Computed values

LDA predicts that TiRh2Al5 (Cm) (+0.8% uniaxial strain along [001]) has an average DOS within approximately ±0.2 eV of the Fermi level of 0.539 states/eV per atom. WC gives W2CoNiAl4 (P4/mmm) an average DOS within approximately ±0.2 eV of the Fermi level of 0.392 states/eV per atom. HSE06 predicts that tetragonal La3SnN2 (#139) (at p = 2 GPa) has an average DOS within approximately ±0.2 eV of the Fermi level of 0.338 states/eV per atom. vdW-DF-C09 predicts that tetragonal Mn4NiAl5 (#123) has an average DOS within approximately ±0.2 eV of the Fermi level of 0.513 states/eV per atom, an electron spin polarization in an energy window around EF of -32.45 % and a maximum local spin moment of 2.146 μ_B. HSE06+D3(BJ) predicts that orthorhombic Sn2C3 (#74) (remark: doubtful: it relaxed to a cell whose proportions differ from the given one's by over 8%) has an average DOS within approximately ±0.2 eV of the Fermi level of 0.265 states/eV per atom. r²SCAN predicts that rhombohedral AgSn2Sb (#166) has an average DOS within approximately ±0.2 eV of the Fermi level of 0.395 states/eV per atom and a Fermi velocity averaged over the Fermi surface of 10.05 10⁵ m/s. vdW-DF3-opt2 gives orthorhombic NiTe5 (#65) (remark: doubtful) an average DOS within approximately ±0.2 eV of the Fermi level of 0.518 states/eV per atom. r²SCAN gives tetragonal AgFe2SbTe4 (#121) (remark: not the ground state) an average DOS within approximately ±0.2 eV of the Fermi level of 0.752 states/eV per atom, an electron spin polarization in an energy window around EF of -59.32 %, a polycrystalline shear modulus in the Voigt-Reuss-Hill approximation of 11.14 GPa, a VRH Young's modulus of 29.51 GPa, an elastic modulus C11 of 40.11 GPa and an elastic modulus C12 of 24.63 GPa. LAK predicts that rhombohedral W2Co3Cu (#166) has an average DOS within approximately ±0.2 eV of the Fermi level of 0.666 states/eV per atom, an electron spin polarization in an energy window around EF of -46.35 % and a maximum local spin moment of 2.047 μ_B. r²SCAN predicts that tetragonal Ag8Ni (#139) (under biaxial strain of +3% in the (001) plane) (remark: doubtful) has an average DOS within approximately ±0.2 eV of the Fermi level of 0.323 states/eV per atom. rev-vdW-DF2 predicts that trigonal Hf2TiSSe5 (#156) (under biaxial strain of +0.5% in the (0001) plane) has an average DOS within approximately ±0.2 eV of the Fermi level of 0.139 states/eV per atom, an E(ε) − E(0) of 0.409 meV per atom and a half-trace of the in-plane stress tensor (compression negative) of 0.665 GPa. optB88-vdW predicts that fluorite-type PtSn2 has an average DOS within approximately ±0.2 eV of the Fermi level of 0.374 states/eV per atom and a Fermi velocity averaged over the Fermi surface of 8.851 10⁵ m/s.